An O atom (bonded to 3 In; 3.74 Å from the defect) at an O vacancy holding one H (charge -1; as H on metal; the missing O was bonded to 1 In, 1 Ga and 2 Zn; nearest metals Zn at 1.9 Å, Ga at 1.9 Å, In at 2.3 Å, Zn at 2.4 Å and Ga at 3.5 Å) in low-density a-InGaZnO₄ (ρ = 5.53 g/cm³) was studied in r2SCAN (remark: not checked against measurements; a learned potential made the glass; it may ionize in a larger cell; metals trap two of the electrons, and in HSE06 such forms are almost never as stable as charge +1; without the cell's charged background, about 0.2 eV higher per unit of positive charge; with the core hole its sign may differ), where its initial-state contribution to the O 1s binding energy shift from the average over O atoms in the defect-free film equals -0.32 eV and its initial-state oxygen 1s core-electron binding energy minus that of the same atom without the defect equals -0.21 eV.